Calculated properties

trigonal ZnCd2Se3 (P31m), (10-10) surface, 18.8 Å thick
functional: r2SCAN
EA: 4.33 eV

tetragonal GaPt2Ti3 (P4/mmm)
functional: r2SCAN
electronic DOS in a window of about ±0.4 eV centered on the Fermi energy: 0.881 states/eV per atom

Ga4PAs2Sb (P-42m), neutral O interstitial, 32-atom cell, from the pure elements
functional: PBEsol
E_form: -1.72 eV

rhombohedral SnGaTe (R-3m)
functional: r2SCAN+rVV10
remark: doubtful: it includes the strain energy of another functional's geometry
formation energy from the elements: -0.20 eV per atom

CaAuIn (Pnma), Pb substituting for In, 12.5% Pb
functional: r2SCAN
electronic DOS in a window of about ±0.4 eV centered on the Fermi energy: 0.437 states/eV per atom

Zr4NiCu (I422), Hf substituting for Zr, 1 in 16
functional: HSE06
remark: doubtful: the cells may differ in a second way, such as a distortion that only some of them made, so their differences needn't come from the stated change
substitution energy: -0.04 eV

orthorhombic Sn2CuNiPd4 (Pmmm), neutral missing tin atom, 32-atom host supercell
functional: HSE06
electronic DOS in a window of about ±0.4 eV centered on the Fermi energy: 0.236 states/eV per atom

Zr2RhNi6 (C2/m), (001) surface, 6.0 Å film
functional: PBEsol
electronic DOS in a window of about ±0.2 eV centered on the Fermi energy: 1.622 states/eV per atom

tetragonal CoFeMn2 (I-4m2)
functional: SevenNet-0 (machine-learned potential)
remark: without LO-TO splitting
maximum zone-center phonon frequency (no LO-TO splitting): 251 cm-1

cubic ScNaCs2H6 (Fm-3m), neutral sodium-on-scandium antisite defect, 40-atom host supercell
functional: HSE06
calculated largest energy gap near the Fermi level: 3.062 eV
calculated electronic gap between occupied and empty levels: 0.502 eV
total spin magnetic moment of the cell: 2 Bohr magnetons
maximum site-projected spin moment: 0.274 Bohr magnetons

cubic IrAsTe (P213), (001) surface, 9.2 Å thick
functional: r2SCAN+rVV10
EA: 4.73 eV

monoclinic Al2CuSe3I (Cm)
functional: mBEEF
calculated band-gap energy: 1.78 eV

tetragonal AlPdBaSi2 (I-4m2), (100) surface, 4.3 Å thick
functional: PBEsol
electronic DOS in a window of about ±0.2 eV centered on the Fermi energy: 0.314 states/eV per atom

orthorhombic Au3Y (Pmmn), (001) surface, 5.1 Å thick
functional: PBEsol
surface energy γ: 0.98 J m-2

tetragonal Al12Sr (I4/mmm), neutral missing strontium atom, 52-site supercell, μ_Al at the Al-rich limit
functional: PBEsol
E_form: 1.91 eV

monoclinic ordered GaTe0.625S0.375 (Pm)
functional: GW (G₀W₀@r2SCAN)
calculated band-gap energy: 1.46 eV

orthorhombic TeO2 (Fdd2)
functional: PBEsol
remark: doubtful: it relaxed to a cell whose proportions differ from the given one's by over 8%
formation energy from the elements: -1.04 eV per atom
observed: TeO2 (P41212): formation enthalpy = -77.1 kcal/mol (298 K)

Fr2NaInF6 (Fm-3m), (110) surface, 12.7 Å film
functional: SCAN+rVV10
remark: doubtful: it includes the strain energy of another functional's geometry
surface energy γ: 0.46 J m-2

Y2NiF8 (C2/m), (110) surface, 16.5 Å film
functional: HSE06
EA: 1.58 eV

tetragonal Sn2CuPt9 (P4/mmm), platinum-site iridium (site 4 of 4), on 1 of 18 sublattice sites
functional: HSE06
electronic DOS in a window of about ±0.4 eV centered on the Fermi energy: 0.524 states/eV per atom

WMo3S2Te6 (Cm), neutral S vacancy (next to 3 Mo), 24-atom cell
functional: r2SCAN+rVV10
average outward breathing displacement of the defect's nearest neighbours: -0.022 Å
largest atomic shift in the host crystal: 0.066 Å

cubic CuAg2Mg (Fm-3m), (110) surface, 6.7 Å thick
functional: HSE06
remark: doubtful
electronic DOS in a window of about ±0.2 eV centered on the Fermi energy: 0.326 states/eV per atom

pyrochlore In2Ge2O7, germanium-site tellurium, on 1 of 8 sublattice sites
functional: r2SCAN
substitution energy: 3.79 eV

tetragonal YMg2Sr (P4/mmm)
functional: r2SCAN+SOC
cell volume per atom: 31.9 Å^3/atom

Ca5As4P4 (C2/m)
functional: PBEsol
calculated largest energy gap near the Fermi level: 0.823 eV
calculated electronic gap between occupied and empty levels: 0.823 eV

HfCo2NiSi5 (P3m1), Sn substituting for Si (site 5 of 5), 1 in 20
functional: AM05
electronic DOS in a window of about ±0.4 eV centered on the Fermi energy: 0.385 states/eV per atom

tetragonal CuPtMg4 (I422), (100) surface, 6.4 Å thick
functional: r2SCAN+D3(BJ)-ATM
surface energy γ: 1.37 J m-2

monoclinic Ag4Au3Mg2 (C2/m), neutral interstitial magnesium, relative to the pure elements, supercell of 36 atoms
functional: mBEEF
remark: doubtful: it includes the strain energy of another functional's geometry
E_form: 1.25 eV

orthorhombic Pt2La3Ca (Pmc21), (110) surface, 8.6 Å thick
functional: SG4
electronic DOS in a window of about ±0.2 eV centered on the Fermi energy: 1.030 states/eV per atom

Ta3Mo (P21/m), (010) surface, 4.6 Å film
functional: PBEsol
electronic DOS in a window of about ±0.2 eV centered on the Fermi energy: 1.312 states/eV per atom

tetragonal PdRh2Ti3 (P4/mmm), (110) surface, 6.1 Å thick
functional: r2SCAN+SOC
electronic DOS in a window of about ±0.2 eV centered on the Fermi energy: 1.021 states/eV per atom

SrGaAlSe4 (P4/nbm), (100) surface, 15.3 Å film
functional: HSE06
E_vac − E_VBM: 6.70 eV